Crystal; Space group; Functional; E_form [eV per atom]
ordered Sn₀.₂₅Ge₀.₁₂₅Si₀.₆₂₅; Pm; r²SCAN; 0.15